orthorhombic indium aluminum nitride (In7AlN8) (Amm2) was studied in GGA-PBEsol (remark: without LO-TO splitting), where its highest optical phonon frequency at Γ equals 612 1/cm. VWZr2C4 (R-3m) (on the lattice of VWTi2C4) was studied in GGA-PBEsol, where its electronic density of states near the Fermi level (within about 0.2 eV) equals 0.326 states/eV per atom. orthorhombic LiNi2 intermetallic (Pnma) (constrained to the MgNi2 lattice) was studied in r2SCAN meta-GGA, where its net spin moment equals 0.36 μB per atom. Within optB88-vdW, monoclinic S5 Se2 Zn7 (C2/m) is found to have a calculated energy gap of 0.00 eV.